[r²SCAN] CdSe (space group F-43m, cubic), (110) APB, sheared in-plane away from the ideal structure, repeat length 30 Å (remark: not checked against measurements): calculated decrease in band gap = 0.939 eV, VBM shift relative to the perfect crystal = 0.843 eV, conduction band minimum relative to that of the pristine bulk = -0.096 eV
[r²SCAN] Si3N4 (space group P6_3/m, hexagonal), β-Si3N4 structure, uniaxial tensile stress along [10-10] (remark: this method missed its lab check): theoretical tensile strength, taken at the first true-stress peak = 62.8 GPa, σ_ideal/E = 0.182
[HSE06 on r2SCAN geometries (VASP)] SiC (space group F-43m, cubic), Si-site Bi at the (111) ISF, charge state +1, relative to its bulk site on the lower-energy side of the polar fault (remark: not checked against measurements; uncertain by about 0.01 eV from the potential step across the fault): E_seg (hexagonal stacking, 0.3 Å from the fault midplane toward the cation face) = 0.122 eV, site energy E_site in hexagonal (ABA) stacking at a distance of 2.2 Å from the central plane of the fault in the anion-face direction = 0.196 eV, site energy ΔE in a cubic stacking environment, 2.8 Å from the centre of the planar defect towards the cation-terminated face = 0.060 eV
[HSE06 at r2SCAN's lattice] Si-I, Se-N pair (Se_Si–N_i), charge +1, Cs symmetry, local vibrational mode: the 3rd highest of 3, mostly of atoms other than the defect's N: harmonic wavenumber for a supercell of 64 lattice sites with single-k-point sampling = 610 cm-1
[LDA on r2SCAN+rVV10 geometries] a free-standing (111) film of 8 cation layers cut from polar orthorhombic (Pca21) ZrO2, polar axis c, in-plane lattice relaxed, with areas as cut, bare (remark: not checked against measurements): energy of the parent bulk crystal relative to the bulk monoclinic (P21/c) phase = 40.1 meV per cation, vacuum level offset ΔE_vac (positive polar face minus negative polar face) = -2.47 eV
[harmonic transition-state theory on optB88-vdW//rev-vdW-DF2] the reaction CCCC* → 2 C2* on Al-terminated RuAl(100) (remark: the same calculation in rev-vdW-DF2 missed its lab check on barriers): log10(k_1/s⁻¹), forward step, T = 200 °C = 7.2, log10(k_1/s⁻¹), forward step, T = 300 °C = 8.2, log10(k_1/s⁻¹), forward step, T = 400 °C = 8.9, log10 of the reverse rate constant in s⁻¹ at 300 °C, per site at unit coverages = 7.2
[r2SCAN+rVV10] GaN with dual cation substitution by Mg (25%) and Hf (25%) in the layered-hexagonal (h-BN-type) phase, layers held planar, 0 GPa, Ga24Mg12Hf12N48 quasirandom supercell, single configuration: CN_eff(Ga) = 4.0, mean interatomic distance from Ga to its bonded neighbors = 1.999 Å, CN_eff(Mg) = 4.6, mean interatomic distance from Mg to its bonded neighbors = 2.134 Å, CN_eff(Hf) = 4.6, mean interatomic distance from Hf to its bonded neighbors = 2.095 Å
[PBE0-D3(BJ)] gas-phase reaction TiCl(NH2)3 → Ti(NH2)3 + Cl: BDE_298 = 436.5 kJ/mol, entropy of reaction at 298 K and 1 bar = 144 J/(mol K)
[rev-vdW-DF2] scission of surface-bound Si3H8 into surface-bound SiH3SiH2 and SiH3 on the Ni/Si termination of NiSi(111) (remark: this method missed its lab check): E_a from the adsorbed reactant = 0.53 eV, transition-state energy referenced to the vapor-phase reactant = -0.07 eV
[DD-RSH-CAM] InAl7N8 (space group Cm, monoclinic), Mg-on-Al substitution, chemically ordered alloy, 2a site, 4 N neighbors, mean bond length 1.91 Å (remark: this method missed its lab check on levels): FWHM at room temperature of the luminescence from electron capture by a centre of charge 0 = 0.55 eV
[transition-state theory on r2SCAN+rVV10] amorphous HfO2 with 6.7 OH per nm², reaction O-H* + Si(nPr)(OMe)3 → O-Si(nPr)(OMe)2* + MeOH (Si(nPr)(OMe)3 = trimethoxy(propyl)silane), 1.19 nm² cell, gas at 10 Pa (remark: not checked against measurements; one patch of a glass that a learned potential made; other bonds change too): Arrhenius activation energy of the gaseous product's desorption step, 250 °C = 0.79 eV, log10 of the prefactor of desorption of the gaseous product in s⁻¹ at 250 °C = 17.5, log10 of the rate coefficient for desorption of the gaseous product in s⁻¹ at 250 °C = 9.9
[a collision-limit estimate on ωB97M-V//PBE0-D3(BJ)] gas-phase reaction SiMe(NH2)3 → SiMe(NH2)2 + NH2 (remark: not checked against measurements): maximum possible log10 k∞ at 200 °C, k∞ in s⁻¹ = -32.9, maximum possible log10 k∞ at 300 °C, k∞ in s⁻¹ = -23.8, maximum possible log10 k∞ at 400 °C, k∞ in s⁻¹ = -17.4
[GGA-PBEsol] Σ85 (11 7 0)[001] symmetric tilt grain boundary in bcc W (remark: not checked against measurements): separation work = 5.28 J/m²
[r2SCAN-D4//ωB97X-D3(BJ)] gas-phase silyl group transfer between SnCl4 and SiH2Cl2 producing Sn(SiHCl2)Cl3 and HCl (remark: not checked against measurements): heat of reaction ΔH at 298 K = 45.6 kJ/mol
[harmonic transition-state theory on r2SCAN+rVV10//rev-vdW-DF2] CHCCH* → CHCC* + H* on the Mo/Si-terminated (110) surface of tetragonal MoSi2 (remark: the same calculation in rev-vdW-DF2 missed its lab check on barriers; a much lower path may exist): log10(k_1/s⁻¹), forward step, T = 200 °C = -2.0, log10(k_1/s⁻¹), forward step, T = 300 °C = 0.9, log10(k_1/s⁻¹), forward step, T = 400 °C = 3.0, log10 of the reverse rate constant in s⁻¹ at 300 °C, per site at unit coverages = 6.1
[GGA-PBEsol] a single Co adatom on Rh(100) (remark: the same calculation in r2SCAN+rVV10 missed its lab check on barriers): minimum activation energy for surface diffusion by hopping = 0.891 eV, E_a for exchange with a surface atom = 1.232 eV
[rev-vdW-DF2] reaction NH3* → NH2* + H* on Ru(0001) precovered with 1.3 chd per nm², 1.59 nm² cell, chd: 1,3-cyclohexadiene (remark: this method missed its lab check on clean surfaces' barriers; the search may have missed a lower arrangement of the layer; the clean surface's cell may differ in width): coverage-induced shift of the transition-state energy from its clean-surface value, both relative to the gas phase = 0.15 eV
[HSE06] layer-ordered wurtzite AlN with Y on 16.7% of cation sites, all in every second (0001) cation layer, Al40Y8N48 supercell, zero stress: static dielectric constant perpendicular to c at fixed strain = 9.16, static relative permittivity ε_r along c at constant strain = 10.29
[GGA-PBEsol] Mg2Ni3Si Laves phase (remark: not checked against measurements): ħ²ω_p² (Drude, E ∥ a) = 6.34 eV², squared Drude plasma frequency (ħω_p)² along c = 24.5 eV²
[PBE0-D3(BJ) on r2SCAN+rVV10 geometries] H-free amorphous silicon oxycarbide with 9 at.% C (Si42C10O64 model), reaction Si-C + HF → Si-F + H-C of one molecule with one Si-C bond, local environment of one typical 1.89 Å bond: 2 O and 2 C around the attacked Si, 4 Si around the leaving C, whose remaining bonds make 84°, 103° and 112° with that bond (remark: the glass is a bond-switching model): calculated E_g (Γ point, unreacted cell without the molecule) = 6.84 eV, calculated cell bandgap at the Γ point with the molecule adjacent, prior to reaction = 6.82 eV, calculated E_LUMO − E_HOMO at Γ for the TS cell = 6.57 eV, calculated product-state energy gap of the cell at the Gamma point = 6.80 eV
[scalar-relativistic Hartree-Fock] an isolated pair of neutral Cs and Bi atoms, lowest electronic state found, relative to the separate atoms (remark: not checked against measurements): interatomic potential energy U(r) at r = 0.4 Å = 9553.9 eV, interatomic potential energy U(r) at r = 0.45 Å = 6745.1 eV, interatomic potential energy U(r) at r = 0.5 Å = 4925.1 eV, interatomic potential energy U(r) at r = 0.6 Å = 2764.7 eV, interatomic potential energy U(r) at r = 0.7 Å = 1628.9 eV, interatomic potential energy U(r) at r = 0.8 Å = 1011.7 eV
[DD-RSH-CAM] zinc-blende BN, Fe-on-B substitution (remark: this method missed its lab check): lowest stable charge state q = -1 e
[HSE06] Si dangling bond (backed by one Ge, one O and one Si) near the interface of HfO2/SiO2 on Si0.75Ge0.25(001) strained to Si, 0.6 Å into the Si0.75Ge0.25 from interface 1, the upper (001) face of Si0.75Ge0.25 against SiO2, total charge 0, reaction: Si-H + HF → Si-F + H2 (remark: one path at one site in one model; more than one step, with one saddle converged; not checked against measurements): E(TS) w.r.t. isolated passivated site (q = 0) + gas-phase HF = 1.44 eV
[LAK on r2SCAN geometries] amorphous InGaZnO4 of low density (5.53 g/cm³), O atom (bonded to 1 In and 2 Ga; 3.54 Å from the defect) at an O vacancy (charge +2; the missing O was bonded to 1 Ga and 2 Zn; nearest metals Zn at 2.3 Å, Ga at 2.3 Å, Ga at 3.0 Å, Zn at 3.2 Å and Ga at 3.8 Å) (remark: such values missed their lab check; a learned potential made the glass; includes a lasting rearrangement of the glass): ¹⁷O NMR quadrupolar coupling parameter C_Q = 4.66 MHz